First-principles data

formula, symmetry, functional, density of states within about 0.4 eV of the Fermi level [states/eV per atom]
Sc₂Ge₂Se₇, C2/m, optB86b-vdW, 0.270
Ni₂ReTi₃, P4/mmm, LDA (VWN), 1.019